First-principles data

When Mo–O bond cleavage in MoO2(OH)-OMoO2OH (a cluster model of MoO3) by F⁻ in aqueous solution (4 added explicit waters, c(etchant) = 1 mol/L, via initial addition of the new group to the metal) is calculated with PBE0-D3(BJ)/SMD//B3LYP-D4 (remark: this method missed its lab check; includes the metal's uptake of water; the metal may hold too few waters; forms with a further bridge, which can be much lower, were left out), the ΔG of the reactant complex vs. separated reactants (25 °C) is -29.6 kJ/mol, the ΔG‡(TS1) vs. separated reactants (Mo–F formation + H transfer, 25 °C) is -32.8 kJ/mol, the free energy at 25 °C of the intermediate with the bond unbroken and a new non-aqua ligand on the metal centre, relative to the isolated reactants is -48.9 kJ/mol, the G(TS2) − G(separated reactants) for Mo–O bond breaking with H transfer at 25 °C is -21.1 kJ/mol and the Gibbs free energy of the product complex relative to the separated reactants at 25 °C is -28.8 kJ/mol. When an ordered monolayer of the alcohol C12H26O (R-OH → RO* + H*, R = dodecyl, H* on a surface anion) on adsorbate-free rutile-type SnO2(110) is calculated with optB88-vdW on rev-vdW-DF2 geometries (remark: this kind of calculation missed its lab check; sensitive to the slab's thickness; at one density or more, protons moved, so the layer isn't quite the equation's product), the grafting density giving the lowest per-molecule energy (of 2.33, 3.11 and 4.66) is 2.33 molecules/nm². When the surface reaction of acac ligands with adsorbed N2H4 to adsorbed Hacac and NH2NH on Rh(100) (Hacac: acetylacetone (enol), acac: acetylacetonate) is calculated with harmonic transition-state theory on r2SCAN+rVV10//rev-vdW-DF2 (remark: the same calculation in rev-vdW-DF2 missed its lab check on barriers; a lower minimum lies just before the saddle), the log10 of the forward rate constant in site⁻¹ s⁻¹ at 200 °C and unit coverages is 8.6, the log10 of the forward rate constant in site⁻¹ s⁻¹ at 300 °C and unit coverages is 9.2 and the log10 of the forward rate constant in site⁻¹ s⁻¹ at 400 °C and unit coverages is 9.6. We ran RPBE on rescaled r2SCAN geometries on Br in an interstitial position in hexagonal WC (tungsten monocarbide) (space group #187) (ground-state site, Br source: HBr, by-product: H2) (remark: not checked against measurements; the small cell strains the interstitial, raising its energy) and found that its E_sol (no ZPE) is 11.37 eV and its E_sol incl. r2SCAN ZPE is 11.40 eV. When N in an interstitial position in hexagonal Ta2AlC (space group #194) (lowest-energy site, N coordinated by 3 Al and 2 Ta) is calculated with r²SCAN, the Bader charge on N is -2.27 e and the volume of the N atom's Bader basin is 13.2 Å^3. When C bound to the Mo vacancy in cubic Mo3Al (space group #223) (4 Mo and 2 Al around the carbon atom) is calculated with PBEsol on rescaled r2SCAN geometries (remark: not checked against measurements), the ZPE-uncorrected E_bind(C_i–vacancy) with attraction taken as positive is 1.83 eV and the E_b(C–vacancy) for interstitial C (positive = bound, incl. r²SCAN ZPE) is 1.87 eV. When Na in an interstitial position in bixbyite diindium trioxide (space group #206) (charge state +1) is calculated with PBEsol, the on-site force constant of Na along the softest direction is 8.0 eV/Å², the intermediate principal value of the onsite force-constant tensor Φ_ii of the sodium atom is 8.5 eV/Å² and the on-site force constant of Na along the stiffest direction is 8.5 eV/Å². We ran G0W0@ωB97X-D3(BJ)//ωB97X-D3(BJ) on gaseous SbCl2(OiPr) (name: dichloro(isopropoxo)antimony) (remark: not checked against measurements) and found that its binding energy of the occupied level numbered 14 from the HOMO, degenerate sets counted once is 16.2 eV, its binding energy of the occupied level numbered 15 from the HOMO, degenerate sets counted once is 18.4 eV, its binding energy of the occupied level numbered 16 from the HOMO, degenerate sets counted once is 19.7 eV, its binding energy of the occupied level numbered 17 from the HOMO, degenerate sets counted once is 22.6 eV, its binding energy of the occupied level numbered 18 from the HOMO, degenerate sets counted once is 24.6 eV and its binding energy of the occupied level numbered 19 from the HOMO, degenerate sets counted once is 24.7 eV.